HSE06 + spin-orbit coupling gives Cd0.1875Mg0.8125S0.3125Se0.6875/Zn0.75Mg0.25S0.5625Se0.4375 on GaAs(001) a conduction band offset of Zn0.75Mg0.25S0.5625Se0.4375 with respect to Cd0.1875Mg0.8125S0.3125Se0.6875 of 0.040 eV, a valence band offset of Cd0.1875Mg0.8125S0.3125Se0.6875 with respect to Zn0.75Mg0.25S0.5625Se0.4375 of -0.177 eV, a calculated band gap of Cd0.1875Mg0.8125S0.3125Se0.6875 of 3.046 eV and a calculated band gap of Zn0.75Mg0.25S0.5625Se0.4375 of 2.909 eV.